Computed values

Within GGA-PBEsol, Sc4SrBa2O9 [R-3m, rhombohedral] is found to have a hole conductivity effective mass (directional harmonic mean) of 1.201 m₀, a G_Hill of 67.01 GPa, a Hill Young's modulus EH of 171.5 GPa, a C11 of 239.4 GPa, a C12 of 80.54 GPa and a C13 of 63.97 GPa.
SrPH [R3m, rhombohedral] was studied in GGA-PBEsol, where its hole conductivity effective mass (directional harmonic mean) equals 0.301 m₀, its G_Hill equals 24.98 GPa, its Hill Young's modulus EH equals 62.28 GPa, its C11 equals 76.76 GPa and its C12 equals 27.55 GPa.